DFT results

* Cd₃MnCl₈ (No. 166): r2SCAN+U+rVV10 shifted to the HSE06 gap RI at 589 nm (polarization ⊥ c) 1.89, refractive index for 589 nm light polarised parallel to the c-axis 1.84
* AuSn3Se4 (I4/mmm): r2SCAN+rVV10 R(450 nm) 60 %, R(550 nm) 62 %, R(633 nm) 63 %, R(650 nm) 62 %
* K₃La₂CeS₆ (No. 12): r2SCAN+rVV10 shifted to the HSE06 gap long-wavelength refractive index 1.99, electronic dielectric constant 3.96, n(589 nm) 2.04, long-wavelength birefringence 0.097, birefringence at a wavelength of 589 nm 0.111, Vd 26
* C₂₀H₁₈F₈I₂N₄O₂ (No. 2): r2SCAN+rVV10 mean Bader atomic volume of carbon 8.4 Å³, mean Bader atomic volume of hydrogen 6.1 Å³, mean Bader atomic volume of oxygen 17.4 Å³, mean Bader atomic volume of nitrogen 14.3 Å³, mean Bader atomic volume of iodine 44.4 Å³, mean Bader atomic volume of fluorine 14.3 Å³